PdAg2Te [Cmcm]; r2SCAN; formation energy per atom: -0.10 eV/atom